Nb2O5 glass, one H2 molecule, at one cell's lowest site, centred 2.43 Å from the nearest atom of the undisturbed glass, closest contact H to O 2.16 Å
functional: PBE0-D3(BJ) on r2SCAN+rVV10 geometries
remark: not checked against measurements; a learned potential made the glass
E_sol (vs. free gas, < 0 if bound): -0.21 eV

excess Ir atom dissolved in fluorosilicate glass (SiOF) at 7% F, charge +2, Fermi level at mid-gap, mean over cells' lowest sites
functional: HSE06 on r2SCAN geometries
remark: not checked against measurements; the glass is a bond-switching model
solution energy relative to a free iridium atom: 0.55 eV